Calculated properties

Within HSE06, HfIrPd [Cmcm] is found to have a formation energy of -0.86 eV/atom. Within r²SCAN, tetragonal Bi1 Ni1 O4 [I4₁md, No. 109] is found to have a density of 7.870 g/cm³, a mean distance to the nearest neighbour of 1.936 Å, a lattice constant a of 6.731 Å, a lattice constant c of 6.178 Å and a mean distance from the Bi site to its 4 nearest neighbours of 2.099 Å.